Compound & Space group & Method & Remark & Result \\
\hline
rhombohedral PbCrF$_{6}$ (lead chromium fluoride) & R$\bar{3}$m & GGA-PBEsol & - & E$_{form}$ -2.43 eV/atom \\
rhombohedral Cu$_{3}$InSnSe$_{2}$ (copper indium tin selenide) & R$\bar{3}$m & PET-OMat-S (machine-learned potential) & - & volume 19.6 Å3/atom \\
monoclinic VZr$_{2}$CN$_{2}$ & Cm & PET-OMat-S (machine-learned potential) & - & volume 11.6 Å3/atom \\
hexagonal Zr$_{6}$CoSe$_{2}$ (zirconium cobalt selenide) & P$\bar{6}$2m & r²SCAN & - & mass density 7.287 g cm⁻³; mean nearest-neighbour (NN) spacing 2.738 angstrom; lattice parameter a 7.496 angstrom; unit-cell parameter c 3.579 angstrom; first-shell ⟨d⟩ at the Zr site 3.057 angstrom \\
orthorhombic PbSi$_{5}$C$_{6}$ & Pmm2 & EV93 & doubtful & electron effective mass m* 0.41 m0 \\
tetragonal Zr-Ru-Rh compound Zr$_{4}$RuRh & P4/mmm & r²SCAN & - & DOS within ~0.4 eV of E$_{F}$ 0.800 states/eV per atom \\
La4NiIn3 & Pmm2 & GGA-PBEsol & - & E$_{form}$ -0.37 eV/atom \\
monoclinic MgLaCuP$_{2}$ (magnesium lanthanum copper phosphide) & Cm & GGA-PBEsol & - & volume 20.0 Å3/atom \\